First-principles data

When a surface O atom (bonded to Si, and to Hf of the adsorbate; 0.3 Å below the adsorbate-free surface's top heavy atom) beside the adsorbed product of the step O-Hf(NEtMe)3* + MeNH2 → O-Hf(NHMe)(NEtMe)2* + HNEtMe (earlier: Hf(NEtMe)4 binds at O-H and loses NEtMe as HNEtMe) on α-cristobalite SiO2(101) slab with single (Q3) silanols at a coverage of 4.9 nm⁻² (coverage 0.61 × 10¹⁴ cm⁻²) is calculated with r2SCAN+rVV10 (remark: the product may have lower forms), the O-Si bond distance is 1.59 Å and the oxygen–hafnium bond distance to the adsorbate is 1.98 Å.